When the (001) surface of PbF2 (lead fluoride) [P41212, tetragonal] (6.0-Å-thick slab) is calculated with PBEsol, the ionization energy is 5.96 eV.

When a neutral Ru interstitial in BaSrRu2O6 [Amm2] (30-atom cell, from the pure elements) is calculated with r2SCAN, the defect formation enthalpy ΔHf is 2.23 eV.

We ran rev-vdW-DF2 on SnGeSSe [P21/m, monoclinic] and found that its V/N is 24.2 Å³ per atom.

When cubic lithium sulfide is calculated with HSE06, the calculated E_gap is 4.35 eV.

We ran r2SCAN on BiSbTe3 [P2/m, monoclinic] (remark: doubtful: it includes the strain energy of another functional's geometry) and found that its energy relative to the composition-weighted average of Bi2Te3 and Sb2Te3 in their R-3m forms is 1.771 meV/atom.

We ran r2SCAN on YScPb [I4/mmm, tetragonal] and found that its calculated E_gap is 0.00 eV.

We ran PBEsol on a (010)-oriented Ga2InP2As surface [Imm2, orthorhombic] (6.0-Å-thick slab) and found that its surface energy per unit area is 0.86 J/m2.

We ran PBEsol on a neutral oxygen vacancy (next to 2 Al and 2 Co) in Co3Al2GeO8 [Imm2, orthorhombic] (periodic cell with 28 atoms) (remark: doubtful) and found that its density of states within about 0.4 eV of the Fermi energy is 0.481 states/eV per atom and its spin polarisation near the Fermi level is 1.31 %.

We ran HSE06@PBE on the (100) surface of ZnSO4 (zinc sulfate) [I-4, tetragonal] (5.0-Å-thick slab) and found that its ionization energy is 9.64 eV.

When the (110) surface of rutile WO2 [P42/mnm] (3.5 Å film) is calculated with r2SCAN, the calculated E_gap is 0.00 eV.

We ran HSE06@PBE on a (110)-oriented Cs2Au2Br3Cl3 surface [Fmm2, orthorhombic] (4.0-Å-thick slab) (remark: doubtful: the k-mesh, or the interpolation on it, may be too coarse) and found that its calculated E_gap is 2.29 eV.

When a (0001)-oriented hcp iron surface (3.8-Å-thick slab) is calculated with LDA (remark: doubtful), the workfunction is 5.02 eV. As measured, Fe (Im-3m) has a work function of 4.81 eV.